Computed values

Crystal  Symmetry  Method  Result
Zr2CN4  P-3m1  PBEsol  Hill-averaged shear modulus G<sub>H</sub> 33.48 GPa; E<sub>VRH</sub> 94.25 GPa; second-order elastic constant C<sub>11</sub> 230.9 GPa; second-order elastic constant C<sub>12</sub> 147.2 GPa; second-order elastic constant C<sub>13</sub> 115.7 GPa
SrCaCd  No. 129  PET-MAD-S 1.6 (machine-learned potential)  Hill-averaged shear modulus G<sub>H</sub> 8.23 GPa; E<sub>VRH</sub> 21.87 GPa; second-order elastic constant C<sub>11</sub> 24.40 GPa; second-order elastic constant C<sub>12</sub> 21.05 GPa; second-order elastic constant C<sub>13</sub> 16.07 GPa; second-order elastic constant C<sub>33</sub> 37.34 GPa
InGa3Sb3As  Cm  PET-OMAD-S (machine-learned potential)  Hill-averaged shear modulus G<sub>H</sub> 25.16 GPa; E<sub>VRH</sub> 64.30 GPa; ν<sub>H</sub> 0.278; empirically estimated Vickers hardness 3.799 GPa; longitudinal wave velocity of the polycrystalline aggregate 3.832 km s⁻¹; v<sub>t</sub> (polycrystal) 2.125 km s⁻¹
AgHg<sub>2</sub>GaTe<sub>4</sub>  No. 121  PBEsol  Hill-averaged shear modulus G<sub>H</sub> 15.84 GPa; E<sub>VRH</sub> 42.55 GPa; second-order elastic constant C<sub>11</sub> 58.49 GPa; second-order elastic constant C<sub>12</sub> 38.82 GPa; second-order elastic constant C<sub>13</sub> 39.06 GPa; second-order elastic constant C<sub>33</sub> 56.81 GPa